DFT results

Crystal  Symmetry  System  Functional  Remark  Result
YGeS  P4/nmm  -  HISS+SOC  -  density of states N(E) averaged over approximately E_F ± 0.2 eV 0.266 states/eV per atom
Fe5MnCoNi5  Cm  -  PBEsol  -  ρ 8.751 g cm⁻³; ⟨d_NN⟩ 2.453 angstrom; cell length a 10.54 angstrom; cell parameter along the b axis 3.509 angstrom; c-axis lattice parameter 7.832 angstrom; conventional unit cell angle β 115.9 °
Sn3Ge13  Cm  Tl_Sn (site 3 of 3), 1 in every 6 substituted  PBEsol  -  calculated energy of the lowest unoccupied state relative to the highest occupied state 0.000 eV
CsO3Br  R3m  (11-20) surface, 16.1 Å film  PBEsol  -  E_vac − E_CBM 2.51 eV
rhombohedral BiFeO3  R3c  Sc substituting for Fe, 1 in 8  HSE06  doubtful: it includes the strain energy of another functional's geometry  energy of substitution -4.74 eV
Hf6Sb2As  -  (10-10)-oriented film, ca. 13 Å thick, in the ordered crystal's own setting, outermost Hf sites occupied by Ti  r2SCAN  -  density of states N(E) averaged over approximately E_F ± 0.2 eV 0.511 states/eV per atom; DOS spin polarization near E_F -12.46 %; largest single-site spin moment (m_max) 1.315 Bohr magnetons
Au8Ag3Al2  Cmmm  Ge_Al, 1 in every 4 substituted  r2SCAN  -  energy of substitution 1.43 eV
TiMo3  Cmmm  (010) surface, 11.2 Å film  PET-MAD-S 1.6 (machine-learned potential)  -  surface energy 2.74 J/m2
Hf4CoP(101) surface  P4/mcc  8.1 Å thin film  PBEsol  -  surface energy 2.08 J/m2
Ga6P3AsSb2  P3m1  Ge_Sb (site 2 of 2), 1 in every 6 substituted  LDA  doubtful  M_tot per cell 0.000 Bohr magnetons; largest single-site spin moment (m_max) 0.000 Bohr magnetons
Pb2Sn2SeTe3  C2/m  -  MS1  doubtful: it includes the strain energy of another functional's geometry  heat of formation -0.33 eV per atom
Ir5GaAl4  P4/mmm  neutral Ir_Al (site 2 of 2), 40-atom supercell, referenced to the pure elements  PBEsol  -  formation energy E_f 3.74 eV